First-principles data

| formula | space group | method | result |
|---|---|---|---|
| CaBrCl | P3m1 | r2SCAN+rVV10 | energy above the convex hull 19 meV per atom; cohesive energy per atom 4.20 eV/atom; density 2.89 g/cm³ |
| CsMnAcBr₆ | P3̄1c | r2SCAN+U+rVV10 | energy above the convex hull 119 meV per atom; density 4.00 g/cm³; ΔH_f (incl. SOC) -1.853 eV/atom |
| CmAsO₃ | P2₁/m | DFT (r2SCAN) | energy above the convex hull 7 meV per atom; cohesive energy per atom 5.52 eV/atom; density 9.17 g/cm³; total moment μ_tot 0.00 μB per formula unit; ΔH_f (incl. SOC) -2.462 eV/atom |
| Gd₃AsS₅Cl₂ | Cc | DFT (r2SCAN) | energy above the convex hull 0.0 meV per atom; cohesive energy per atom 4.87 eV/atom; density 5.16 g/cm³ |